First-principles data

With r2SCAN-D4//ωB97X-D3(BJ), we obtain for the reactant complex of the gas-phase insertion BBr3 + SiH2 → BBr2SiH2Br (singlet) (remark: not checked against measurements) an enthalpy minus the summed enthalpies of the isolated reactants, all at 298 K of -105.0 kJ mol⁻¹. With PBE0-D3(BJ)//ωB97X-D3(BJ), we obtain for the encounter complex of NbCl5 and (CH3)2NNH2 in the gas-phase protolysis yielding Nb(CH3N(CH3)NH)Cl4 and HCl (total electron spin 0) (remark: not checked against measurements) an enthalpy minus the summed enthalpies of the isolated reactants, all at 298 K of -103.1 kJ mol⁻¹. Calculations on an intermediate in the mechanism of Rh(SiHCl2)(PF3)2 + HCl formation from RhCl(PF3)2 + SiH2Cl2 by vapor-phase silylation (singlet, of the bonds the reaction breaks or makes it has only Rh-Cl (old) and Rh-Si (new)) with r2SCAN-D4//ωB97X-D3(BJ) (remark: not checked against measurements) yield an enthalpy minus the summed enthalpies of the isolated reactants, all at 298 K of -104.4 kJ mol⁻¹. Calculations on the product complex of the gas-phase reaction Zr(N(CH3)2)4 + Si(OH)(NH2)3 → Zr(OSi(NH2)3)(N(CH3)2)3 + HN(CH3)2 (singlet; second reactant: a molecular model of a silanol on nitride; surface modeled: silicon nitride) with ωB97M-V//ωB97X-D3(BJ) (remark: not checked against measurements) yield an enthalpy minus the summed enthalpies of the isolated reactants, all at 298 K of -167.8 kJ mol⁻¹. Calculations on an intermediate in the gas-phase formation of RhH2Cl3 from RhCl3 and H2 via oxidative addition (singlet, with both the reactant and the product bonds) with PW6B95-D3(BJ)//ωB97X-D3(BJ) (remark: not checked against measurements; a ground state's spin is unsure) yield an enthalpy minus the summed enthalpies of the isolated reactants, all at 298 K of -23.9 kJ mol⁻¹. Calculations on the product complex of the gas-phase abstraction VOCl3 + H → VOCl2 + HCl (doublet) with r2SCAN-D4//ωB97X-D3(BJ) (remark: not checked against measurements) yield an enthalpy minus the summed enthalpies of the isolated reactants, all at 298 K of -128.2 kJ mol⁻¹. With r2SCAN-D4//ωB97X-D3(BJ), we obtain for the reactant complex of the gas-phase reaction Ru(cyclo[CHCHCHCHN])(EtCp) + Si(OH)4 → Ru(OSi(OH)3)(EtCp) + cyclo[CHCHCHCHNH] (singlet; second reactant: a molecular model of a silanol, in a model with no Si-H; surface modeled: silica) (remark: not checked against measurements) an enthalpy minus the summed enthalpies of the isolated reactants, all at 298 K of -49.8 kJ mol⁻¹. Calculations on the reactant complex of the gas-phase oxidative addition Ru(chd)(CO)2 + HI → RuH(chd)I(CO)2 (singlet; chd: 1,3-cyclohexadiene) with r2SCAN-D4//ωB97X-D3(BJ) (remark: not checked against measurements) yield an enthalpy minus the summed enthalpies of the isolated reactants, all at 298 K of -60.8 kJ mol⁻¹.